Crystal & Space group & Theory & ΔE$_f$ [eV/atom] \\
\hline
monoclinic intermetallic NbAl & P2$_1$/m & r2SCAN & -0.34 \\
tetragonal BaBr$_2$F$_2$Sr & P4mm & r2SCAN & -3.40 \\
Tl2MnGeF6 & Fm-3m & r2SCAN+U & -2.27 \\
tetragonal titanium osmium platinum antimonide Ti$_2$OsPtSb$_2$ & I$\bar{4}$2d & r2SCAN & -0.77 \\
Sc2Co5AlB2 & P4/mbm & r2SCAN & -0.51 \\
monoclinic Br$_3$Cl$_2$HK$_6$ & C2/m & r2SCAN+rVV10 & -1.79 \\
tetragonal intermetallic Sc$_3$Ru$_2$ & I4/mmm & r2SCAN & -0.56 \\
Bi2MgO5 & Pbca & r2SCAN & -1.54 \\